Calculated properties

RuIr3Ni2Si3 (P3m1) was studied in LAK, where its density of states N(E) averaged over approximately EF ± 0.4 eV equals 0.640 states/eV per atom.